First-principles data

We ran rev-vdW-DF2 on atomic O on Rh(100) and found that its d(O_ads–Rh_surf), shortest is 2.13 Å.